{"compound": "MnFeCo2P2", "space_group": "Pmn21", "method": "GGA-PBE", "net spin moment [Bohr magnetons per atom]": 0.8}
{"compound": "L10 FePt", "space_group": "P4/mmm", "system": "(110) surface, 3.8 Å film", "method": "WC", "net spin moment [Bohr magnetons per atom]": 1.8}
{"compound": "L11 NiCu", "system": "(11-20) surface, d_slab = 3.8 Å", "method": "GGA-PBE", "net spin moment [Bohr magnetons per atom]": 0.3}
{"compound": "Ti3CrN4", "space_group": "P4/mmm", "method": "SCAN", "net spin moment [Bohr magnetons per atom]": 0.1}
{"compound": "Mn2FeCo5", "space_group": "I4/mmm", "method": "GGA-PBEsol", "net spin moment [Bohr magnetons per atom]": 2.1}
{"compound": "FeCoNi", "space_group": "P2/m", "system": "(001) surface, d_slab = 6.1 Å", "method": "vdW-DF", "net spin moment [Bohr magnetons per atom]": 1.7}
{"compound": "FeCo3", "space_group": "C2/c", "method": "AM05", "net spin moment [Bohr magnetons per atom]": 1.8}
{"compound": "Fe3MnPtNi", "space_group": "P4mm", "system": "(110) surface, d_slab = 5.4 Å", "method": "DFT-LDA", "net spin moment [Bohr magnetons per atom]": 2.2}